compound; space group; method; remark; formation energy [eV per atom]
intermetallic CaRu2Ga3; Cmcm; DFT-HSE06; doubtful: it includes the strain energy of another functional's geometry; -0.46